Calculated properties

A neutral Sn-site vacancy (V_Sn) (site 2 of 2) in ordered Sn0.75Ge0.25O2 [Immm, no. 71] (24 atoms per supercell) was studied in r2SCAN+D3(BJ), where its net spin moment of the cell equals 4 μB and its largest spin moment on one atom equals 0.542 μB.

Within DFT-r2SCAN, a neutral Ga interstitial (Ga_i) in AuCu3-type LuGa3 (32 atoms per supercell) is found to have a largest shift of a host atom of 0.505 Å.

Within DFT-PBE, a neutral P vacancy in NiMoP2 [P63/mmc] (32-atom cell) is found to have a density of states within about 0.4 eV of the Fermi level of 0.405 states/eV per atom.

Within DFT-r2SCAN, Zn-site Au (Au_Zn) in ordered Cd0.75Zn0.25Te [P-43m, no. 215] (1-in-4 replacement) is found to have a substitution energy of 1.6 eV.